Calculated properties

fluorinated (-111) facet of m-HfO2 (θ_F = 18.3 nm⁻²), F atom (bonded to Hf of the surface) of intact adsorbed ClF3, coverage 0.76 per nm² by r2SCAN on r2SCAN+rVV10 geometries (remark: the surface is metastable, as it has a lower form; partly dissociated, with a bond stretched by over 18%; a bond of the surface opens) → Bader charge on F in the ground state -0.62 e, Bader charge on core-ionised F, counting the hole's positive charge 0.01 e, core-hole-induced increase in the adsorbate's Bader electron count (overestimates CT) 0.21